Simulation summary

crystal; space group; case; functional; remark; result
Mn2Co21B6; Fm-3m; Ni substituting for Co (3-fold site), 1 in 21; hybrid DFT (HSE06); doubtful: it includes the strain energy of another functional's geometry; substitution energy E_sub -1.0 eV
L12 PdCu3; Pm-3m, cubic; -; optB86b-vdW; -; electronic density of states near the Fermi level (within about 0.4 eV) 0.388 states/eV per atom